Calculated properties

RPBE//r²SCAN+rVV10 run on 4H-SiC(11-20), clean before adsorbing 11.2 Cl nm⁻², removal of one surface atom as CCl4(g), 1.07 nm^2 surface supercell (remark: not checked against measurements; a rebuilt layer, which a real surface needn't reach; an upper bound) finished: removal energy (at the easiest site found, with any ligands taken from the surface) = 6.50 eV
RPBE//r²SCAN+rVV10 run on initially bare ZrN(100), after adsorbing 28.6 O per nm², removal of one surface atom as Zr(g), 0.84 nm² cell (remark: not checked against measurements; a rebuilt layer, which a real surface needn't reach; an upper bound; its electronic state is in doubt; the slab may be too thin) finished: removal energy (at the easiest site found, with any ligands taken from the surface) = 11.98 eV
HSE06//r²SCAN+rVV10 run on initially clean anatase TiO2(001) after adsorption of 1.6 HBr/nm², removal of one surface atom as H2O(g), 1.28 nm^2 surface supercell (remark: not checked against measurements; a rebuilt layer, which a real surface needn't reach; an upper bound; the starting surface has a lower form) finished: removal energy (at the easiest site found, with any ligands taken from the surface) = 1.54 eV
RPBE//r²SCAN+rVV10 run on initially bare (110)-oriented GaAs after a surface uptake of 6.7 × 10¹⁴ HBr/cm², removal of one surface atom as GaBr(g), 1.35 nm^2 surface supercell (remark: not checked against measurements; a rebuilt layer, which a real surface needn't reach; an upper bound) finished: removal energy (at the easiest site found, with any ligands taken from the surface) = 0.83 eV